Calculated properties

With r²SCAN+rVV10, we obtain for the reaction [C2H3O2]* + Ti(NMe2)4 → NMe2* + [C2H3O2]Ti(NMe2)3 (Ti(NMe2)4 = tetrakis(dimethylamido)titanium) at a full inhibitor layer of acetic acid (bound by AcOH + NH2* → C2H3O2* + NH3; 4.3 per nm²), less one molecule per cell, on a-Si<sub>3</sub>N<sub>4</sub> surface bearing 4.3 NH<sub>2</sub> groups and 4.3 NH groups per nm² (1.16 nm² cell) (remark: one patch of a glass that a learned potential made; the slab has a lower form) a reacting Ti–O bond distance at the saddle point of 2.48 angstrom, a reacting N–Si bond distance at the saddle point of 2.66 angstrom, a reacting Ti–N bond distance at the saddle point of 2.10 angstrom and a reacting O–Si bond distance at the saddle point of 1.75 angstrom.
Calculations on the reaction [C2H3O2]* + TiCl4 → Cl* + [C2H3O2]TiCl3* at a full inhibitor layer of acetic acid (bound by AcOH → C2H3O2* + ½ H2; 5.6 per nm²) on bare TiN(100) (1.78 nm² cell) with r²SCAN+rVV10 (remark: an unconfirmed saddle) yield a transition-state Ti-O distance of the reacting pairs, shorter of the two of 1.90 angstrom, a transition-state Ti-O distance of the reacting pairs, longer of the two of 4.72 angstrom, a transition-state Cl-Ti distance of the reacting pairs, shorter of the two of 2.45 angstrom and a transition-state Cl-Ti distance of the reacting pairs, longer of the two of 2.82 angstrom.
Calculations on the reaction [C2H3O2]* + Ti(NMe2)4 → NMe2* + [C2H3O2]Ti(NMe2)3 (Ti(NMe2)4 = tetrakis(dimethylamido)titanium) at a full inhibitor layer of acetic acid (bound by AcOH + OH* → C2H3O2* + H2O; 3.4 per nm²), less one molecule per cell, on amorphous SiO2 with 4.1 OH per nm² (1.45 nm² cell) with r²SCAN+rVV10 (remark: an unconfirmed saddle; one patch of a glass that a learned potential made; the slab has a lower form) yield a reacting Ti–O bond distance at the saddle point of 3.32 angstrom, a reacting N–Si bond distance at the saddle point of 2.55 angstrom, a reacting Ti–N bond distance at the saddle point of 2.02 angstrom and a reacting O–Si bond distance at the saddle point of 1.71 angstrom.